Calculated properties

1. CaPd5Si2 (Immm): DFT (r2SCAN) imaginary part of the interband dielectric function at 3 eV 9.0, imaginary part of the interband dielectric function at 5 eV 4.9
2. La5Au (No. 123): DFT (r2SCAN) imaginary part of the interband dielectric function at 0.5 eV 59, imaginary part of the interband dielectric function at 0.75 eV 53, imaginary part of the interband dielectric function at 1 eV 42, imaginary part of the interband dielectric function at 1.25 eV 39, imaginary part of the interband dielectric function at 1.5 eV 32, imaginary part of the interband dielectric function at 2 eV 21
3. Nb3Au2 (I4/mmm): DFT (r2SCAN) imaginary part of the interband dielectric function at 0.5 eV 43, imaginary part of the interband dielectric function at 0.75 eV 44, imaginary part of the interband dielectric function at 1 eV 36, imaginary part of the interband dielectric function at 1.25 eV 32, imaginary part of the interband dielectric function at 1.5 eV 31, imaginary part of the interband dielectric function at 2 eV 26
4. Ag2ZnBi (No. 123): DFT (r2SCAN) imaginary part of the interband dielectric function at 3 eV 8.8, imaginary part of the interband dielectric function at 5 eV 3.9
5. Ni4AlSi2 (P21/m): DFT (r2SCAN) imaginary part of the interband dielectric function at 3 eV 10, imaginary part of the interband dielectric function at 5 eV 10
6. Ca2Au3GaAl4 (No. 115): DFT (r2SCAN) imaginary part of the interband dielectric function at 3 eV 8.6, imaginary part of the interband dielectric function at 5 eV 5.0
7. Mg3GaAl (Immm): DFT (r2SCAN) imaginary part of the interband dielectric function at 3 eV 10, imaginary part of the interband dielectric function at 5 eV 1.9
8. Zr6RuSe2 (No. 189): DFT (r2SCAN) imaginary part of the interband dielectric function at 0.5 eV 52, imaginary part of the interband dielectric function at 0.75 eV 53, imaginary part of the interband dielectric function at 1 eV 42, imaginary part of the interband dielectric function at 1.25 eV 34, imaginary part of the interband dielectric function at 1.5 eV 36, imaginary part of the interband dielectric function at 2 eV 25
9. Sc4MgCu3 (Pmmm): DFT (r2SCAN) imaginary part of the interband dielectric function at 3 eV 9.1, imaginary part of the interband dielectric function at 5 eV 8.4
10. Ba2Au7In (No. 115): DFT (r2SCAN) imaginary part of the interband dielectric function at 0.5 eV 55, imaginary part of the interband dielectric function at 0.75 eV 41, imaginary part of the interband dielectric function at 1 eV 35, imaginary part of the interband dielectric function at 1.25 eV 27, imaginary part of the interband dielectric function at 1.5 eV 20, imaginary part of the interband dielectric function at 2 eV 10
11. TaZn2In (P4/mmm): DFT (r2SCAN) imaginary part of the interband dielectric function at 0.5 eV 14, imaginary part of the interband dielectric function at 0.75 eV 12, imaginary part of the interband dielectric function at 1 eV 10, imaginary part of the interband dielectric function at 1.25 eV 10, imaginary part of the interband dielectric function at 1.5 eV 13, imaginary part of the interband dielectric function at 2 eV 17
12. Ca2ZnAl6 (No. 12): DFT (r2SCAN) imaginary part of the interband dielectric function at 3 eV 16, imaginary part of the interband dielectric function at 5 eV 3.8
13. La4Au (No. 87): DFT (r2SCAN) imaginary part of the interband dielectric function at 0.5 eV 78, imaginary part of the interband dielectric function at 0.75 eV 54, imaginary part of the interband dielectric function at 1 eV 41, imaginary part of the interband dielectric function at 1.25 eV 37, imaginary part of the interband dielectric function at 1.5 eV 34, imaginary part of the interband dielectric function at 2 eV 21
14. CaNbAl11 (No. 12): DFT (r2SCAN) imaginary part of the interband dielectric function at 3 eV 20, imaginary part of the interband dielectric function at 5 eV 6.0
15. CaYMg14 (No. 187): DFT (r2SCAN) imaginary part of the interband dielectric function at 0.5 eV 213, imaginary part of the interband dielectric function at 0.75 eV 86, imaginary part of the interband dielectric function at 1 eV 49, imaginary part of the interband dielectric function at 1.25 eV 39, imaginary part of the interband dielectric function at 1.5 eV 26, imaginary part of the interband dielectric function at 2 eV 9.7
16. Zr3Pd7 (C2/m): DFT (r2SCAN) imaginary part of the interband dielectric function at 0.5 eV 39, imaginary part of the interband dielectric function at 0.75 eV 29, imaginary part of the interband dielectric function at 1 eV 30, imaginary part of the interband dielectric function at 1.25 eV 27, imaginary part of the interband dielectric function at 1.5 eV 21, imaginary part of the interband dielectric function at 2 eV 22
17. TaNb12Al3 (No. 47): DFT (r2SCAN) imaginary part of the interband dielectric function at 3 eV 18, imaginary part of the interband dielectric function at 5 eV 11
18. La2Pd4GaAl3 (No. 115): DFT (r2SCAN) imaginary part of the interband dielectric function at 0.5 eV 96, imaginary part of the interband dielectric function at 0.75 eV 55, imaginary part of the interband dielectric function at 1 eV 38, imaginary part of the interband dielectric function at 1.25 eV 26, imaginary part of the interband dielectric function at 1.5 eV 18, imaginary part of the interband dielectric function at 2 eV 11
19. Au2SbTe2 (No. 164): r2SCAN+rVV10 imaginary part of the interband dielectric function at 0.5 eV 105, imaginary part of the interband dielectric function at 0.75 eV 47, imaginary part of the interband dielectric function at 1 eV 45, imaginary part of the interband dielectric function at 1.25 eV 38, imaginary part of the interband dielectric function at 1.5 eV 31, imaginary part of the interband dielectric function at 2 eV 25
20. SrCu6Ga6 (No. 71): DFT (r2SCAN) imaginary part of the interband dielectric function at 0.5 eV 69, imaginary part of the interband dielectric function at 0.75 eV 58, imaginary part of the interband dielectric function at 1 eV 54, imaginary part of the interband dielectric function at 1.25 eV 42, imaginary part of the interband dielectric function at 1.5 eV 35, imaginary part of the interband dielectric function at 2 eV 27
21. CaFe5As3 (No. 11): DFT (r2SCAN) imaginary part of the interband dielectric function at 0.5 eV 32, imaginary part of the interband dielectric function at 0.75 eV 31, imaginary part of the interband dielectric function at 1 eV 26, imaginary part of the interband dielectric function at 1.25 eV 24, imaginary part of the interband dielectric function at 1.5 eV 22, imaginary part of the interband dielectric function at 2 eV 17
22. VMo2O6 (No. 136): r2SCAN+U imaginary part of the interband dielectric function at 0.5 eV 18, imaginary part of the interband dielectric function at 0.75 eV 22, imaginary part of the interband dielectric function at 1 eV 12, imaginary part of the interband dielectric function at 1.25 eV 6.1, imaginary part of the interband dielectric function at 1.5 eV 4.3, imaginary part of the interband dielectric function at 2 eV 2.8
23. V4Mn3Fe (No. 47): DFT (r2SCAN) imaginary part of the interband dielectric function at 0.5 eV 38, imaginary part of the interband dielectric function at 0.75 eV 32, imaginary part of the interband dielectric function at 1 eV 28, imaginary part of the interband dielectric function at 1.25 eV 20, imaginary part of the interband dielectric function at 1.5 eV 19, imaginary part of the interband dielectric function at 2 eV 19
24. CaNi2Si (No. 194): DFT (r2SCAN) imaginary part of the interband dielectric function at 0.5 eV 21, imaginary part of the interband dielectric function at 0.75 eV 8.2, imaginary part of the interband dielectric function at 1 eV 5.7, imaginary part of the interband dielectric function at 1.25 eV 10, imaginary part of the interband dielectric function at 1.5 eV 14, imaginary part of the interband dielectric function at 2 eV 9.3